Crystal; System; Method; Remark; Solute segregation energy from the preferred site in bulk rhodium (negative for binding) [eV]
grain boundary diffusion of N along the Σ3(112)[11̄0] symmetric tilt boundary of fcc Rh; -; DFT (r2SCAN); this method missed its lab check; -0.78
Ag diffusion along the coincidence interface of Rh(111) with Al-terminated α-Al2O3(0001); matched at 3:1 surface cells, rotated by 30°, Al2O3 strained by -2.2% and -2.2%; DFT (PBEsol); "the same calculation in r2SCAN missed its lab check; an idealized interface; the cell's two interfaces act on each other across the thin layer"; -0.37